Task: estimate the DFT-PBE result for Ga$_3$Ge$_2$ (gallium germanide) in No. 127 (remark: doubtful).
Answer: density of states within about 0.2 eV of the Fermi level 0.391 states/eV per atom